Compound; Space group; Theory; Result
α-B; R3̄m; r2SCAN meta-GGA; "band edge's slope at 300 K (conduction edge at a fixed lattice) -0.19 meV/K; band edge's zero point shift (conduction edge at a fixed lattice) -156 meV; band edge's shift at 300 K (conduction edge at a fixed lattice) -180 meV"
Ga3AlN4; Cm; r2SCAN meta-GGA; "band edge's slope at 300 K (conduction edge at a fixed lattice) -0.17 meV/K; band edge's zero point shift (conduction edge at a fixed lattice) -104 meV; band edge's shift at 300 K (conduction edge at a fixed lattice) -132 meV"
scheelite-type YVO4; I41/a; r2SCAN meta-GGA; "band edge's slope at 300 K (conduction edge at a fixed lattice) -0.39 meV/K; band edge's zero point shift (conduction edge at a fixed lattice) -337 meV; band edge's shift at 300 K (conduction edge at a fixed lattice) -392 meV"
Mg₃Nb₂O₈; C2/m; r2SCAN meta-GGA; "band edge's slope at 300 K (conduction edge at a fixed lattice) -0.53 meV/K; band edge's zero point shift (conduction edge at a fixed lattice) -456 meV; band edge's shift at 300 K (conduction edge at a fixed lattice) -535 meV"
TeO3; R-3c; r2SCAN meta-GGA; "band edge's slope at 300 K (conduction edge at a fixed lattice) -0.14 meV/K; band edge's zero point shift (conduction edge at a fixed lattice) -135 meV; band edge's shift at 300 K (conduction edge at a fixed lattice) -155 meV"
B3 BeS; -; r2SCAN meta-GGA; "band edge's slope at 300 K (conduction edge at a fixed lattice) -0.13 meV/K; band edge's zero point shift (conduction edge at a fixed lattice) -97 meV; band edge's shift at 300 K (conduction edge at a fixed lattice) -114 meV"
Cu3N; Pm-3m; r2SCAN meta-GGA; "band edge's slope at 300 K (valence edge at a fixed lattice) -0.19 meV/K; band edge's zero point shift (valence edge at a fixed lattice) -11 meV; band edge's shift at 300 K (valence edge at a fixed lattice) -57 meV"
Li6WN4; P42/nmc; r2SCAN meta-GGA; "band edge's slope at 300 K (valence edge at a fixed lattice) 0.17 meV/K; band edge's zero point shift (valence edge at a fixed lattice) 185 meV; band edge's shift at 300 K (valence edge at a fixed lattice) 207 meV"
Ag₂GaBS₄; I4̄; r2SCAN meta-GGA; "band edge's slope at 300 K (conduction edge at a fixed lattice) -0.20 meV/K; band edge's zero point shift (conduction edge at a fixed lattice) -48 meV; band edge's shift at 300 K (conduction edge at a fixed lattice) -86 meV"
SrCu2O2; I41/amd; r2SCAN meta-GGA; "band edge's slope at 300 K (conduction edge at a fixed lattice) -0.39 meV/K; band edge's zero point shift (conduction edge at a fixed lattice) -71 meV; band edge's shift at 300 K (conduction edge at a fixed lattice) -158 meV"
hexagonal InGaO₃; P6₃/mmc; r2SCAN meta-GGA; "band edge's slope at 300 K (conduction edge at a fixed lattice) -0.19 meV/K; band edge's zero point shift (conduction edge at a fixed lattice) -111 meV; band edge's shift at 300 K (conduction edge at a fixed lattice) -140 meV"
CuInTeS; Cc; r2SCAN meta-GGA; "band edge's slope at 300 K (conduction edge at a fixed lattice) -0.14 meV/K; band edge's zero point shift (conduction edge at a fixed lattice) -17 meV; band edge's shift at 300 K (conduction edge at a fixed lattice) -49 meV"
CdGeN₂; Pna2₁; r2SCAN meta-GGA; "band edge's slope at 300 K (valence edge at a fixed lattice) 0.28 meV/K; band edge's zero point shift (valence edge at a fixed lattice) 128 meV; band edge's shift at 300 K (valence edge at a fixed lattice) 179 meV"
rock-salt ZnO; Fm-3m; r2SCAN meta-GGA; "band edge's slope at 300 K (valence edge at a fixed lattice) 0.16 meV/K; band edge's zero point shift (valence edge at a fixed lattice) 178 meV; band edge's shift at 300 K (valence edge at a fixed lattice) 196 meV"
Cu3GaAl2Se6; C2; r2SCAN meta-GGA; "band edge's slope at 300 K (valence edge at a fixed lattice) 0.00 meV/K; band edge's zero point shift (valence edge at a fixed lattice) 18 meV; band edge's shift at 300 K (valence edge at a fixed lattice) 13 meV"
strontiofluorite (SrF₂); -; r2SCAN meta-GGA; "band edge's slope at 300 K (conduction edge at a fixed lattice) -0.47 meV/K; band edge's zero point shift (conduction edge at a fixed lattice) -217 meV; band edge's shift at 300 K (conduction edge at a fixed lattice) -292 meV"